At the GGA-PBEsol level, intermetallic PdNi₂Al₃ [P4/mmm, #123] shows a resistivity from phonons at 300 K (in the basal plane) of 7.139 μΩ cm, a resistivity from phonons at 300 K (along c) of 8.423 μΩ cm, an electron-phonon coupling constant λ of 0.337 and an electrons' mean free path at 300 K of 14.70 nm.
According to HSE, strontium gallium oxide (SrGa₄O₇) [C2/c, #15] (+1.6% uniaxial strain parallel to [001]) (remark: without LO-TO splitting) has a highest zone-center phonon of 833 cm⁻¹.
According to rVV10, SnGe5C2 [Cmm2] has a density of states within about 0.2 eV of the Fermi level of 0.225 states/eV per atom.
At the DSH level, magnesium sulfide (MgS) [P4₂/mnm, #136] (lattice fixed to that of MgSe) shows a calculated smallest direct gap of 4.779 eV.
Measurements on CuCrO2 (R-3m) find a band gap of 3.2 eV. At the r²SCAN level, copper chromium oxide (CuCrO₂) [Cmcm, #63] shows a calculated band gap of 1.94 eV.
According to rMS-RPBEl, intermetallic Pd₂Ga₃ [P3̄m1, #164] has a density of states within about 0.2 eV of the Fermi level of 0.278 states/eV per atom.
At the DFT-LDA level, titanium tantalum nitride (TiTaN) [P4/mmm, #123] shows a density of states within about 0.2 eV of the Fermi level of 0.365 states/eV per atom and a mean Fermi velocity of 3.887 10⁵ m/s.
At the r²SCAN level, zirconium platinum lead silicide (Zr₂Pt₂PbSi) [R3m, #160] shows a volume of 20.8 Å³ per atom.
According to PET-OMAD-S (machine-learned potential), intermetallic Zr₅Nb₃ [P4/mmm, #123] has a volume of 20.2 Å³ per atom.
At the r²SCAN level, intermetallic LuZnGa₂ [P4/mmm, #123] shows a density of states within about 0.2 eV of the Fermi level of 0.245 states/eV per atom, a mean Fermi velocity of 9.956 10⁵ m/s, a Drude plasma energy (mean over directions) of 6.184 eV, a Drude plasma energy (in the basal plane) of 6.085 eV, a Drude plasma energy (along c) of 6.378 eV and a resistivity times mean free path, ρλ (mean over directions) of 13.58 10⁻¹⁶ Ω m².
According to OFR2, LiAgTa2O6 [R3] (remark: doubtful) has a hole mass (harmonic mean over directions) of 1.912 m_e.
At the PET-OMat-S (machine-learned potential) level, In₂Au₂ZrScMg₂ [P4̄m2, #115] shows a bulk modulus of 80 GPa.
At the HSE level, Sr4ZnIn [P4/mmm] (+2.4% uniaxial strain along [001], other dimensions held) shows a calculated band gap of 0.00 eV.
At the r²SCAN level, intermetallic CaRuGa₂ [P4/mmm, #123] shows a formation energy of -0.40 eV per atom.
At the HISS level, intermetallic TaNb₃ [Cmcm, #63] shows a volume of 17.9 Å³ per atom.
According to GW (G0W0@PBE), rock-salt BaTe has a calculated smallest direct gap of 2.914 eV.
At the r²SCAN level, yttrium scandium aluminum nitride (YSc₂AlN₄) [R3̄m, #166] (ε_biax = +1.6% in the (101̄0) plane) shows a lowest optical phonon at the zone centre (negative if imaginary) of 117.7 cm⁻¹.
At the GGA-PBEsol level, BaP₂B₂O₇ [R3̄m, #166] shows a volume of 12.0 Å³ per atom.
According to OFR2, indium gallium aluminum antimonide (InGaAl₂Sb₄) [C2/m, #12] has a density of states within about 0.4 eV of the Fermi level of 0.526 states/eV per atom.
At the r²SCAN level, LaRhCo2 [R-3m] shows a calculated band gap of 0.00 eV.
According to r²SCAN, intermetallic Sc₃MgIn₂ [P4/mmm, #123] has a formation energy of -0.41 eV per atom.
According to r²SCAN, Sr2MnO2F2 [I4/mmm] (remark: not the ground state; doubtful: the run may have ended in a false, metastable or unconverged electronic or spin state) has a magnetic moment of 0.45 μB per atom.
At the SG4 level, K2CdSiS4 [C2] shows a hole mass (harmonic mean over directions) of 2.407 m_e.
At the GGA-PBEsol level, intermetallic Pt₂CuIn [P4/mmm, #123] shows a lowest optical phonon at the zone centre (negative if imaginary) of 98.08 cm⁻¹.
According to GGA-PBEsol, intermetallic MgZrZn₂ [P4/mmm, #123] has an elastic constant C13 of 69.55 GPa, an elastic constant C33 of 96.26 GPa, an elastic constant C44 of 79.36 GPa, a Drude plasma energy (mean over directions) of 4.988 eV, a Drude plasma energy (in the basal plane) of 5.241 eV and a Drude plasma energy (along c) of 4.438 eV.
At the rVV10 level, HfSSe [P3m1] shows a volume of 24.1 Å³ per atom.
At the HSE level, sodium silver gold telluride (Na₂AgAuTe₂) [P6̄m2, #187] shows a volume of 27.0 Å³ per atom.
According to HSE06+D3(BJ), aluminum tin oxide (Al₂Sn₄O₁₁) [P1̄, #2] has a highest zone-centre vibration of the computed cell of 1039 cm⁻¹.
According to BEEF-vdW, lanthanum yttrium phosphide (LaYP₂) [P4/mmm, #123] has a volume of 25.5 Å³ per atom.
At the r²SCAN level, WMo2 [Cmme] (remark: doubtful) shows a phonon-limited resistivity at 300 K of 6.2 μΩ cm.
According to r²SCAN, GaIn₃SbAs₃ [Amm2, #38] has a lowest optical phonon at the zone centre (negative if imaginary) of 43.49 cm⁻¹.
At the r²SCAN level, Sc4NSe3 [Cmmm] shows a density of 4.949 g/cm³, a mean distance to the nearest neighbour of 2.457 Å, a lattice constant a of 7.542 Å, a lattice constant b of 10.55 Å, a lattice constant c of 3.632 Å and a mean distance from the N site to its 6 nearest neighbours of 2.333 Å.